Computed values

* monoclinic zirconia (space group P21/c), F-Nb pair (FO–NbZr), charge +1, spin 1/2, on the O site with 3 Zr at a mean 2.09 Å, about C1 symmetry, nucleus: Zr with 7 O at 2.05 to 2.31 Å, 3.5 Å from the atom with the most spin: hybrid DFT (HSE06) (remark: hardly checked against measurements for such a metal; the isotropic part lacks core polarization) axial ⁹¹Zr hyperfine coupling b (A∥ = a + 2b) -0.39 MHz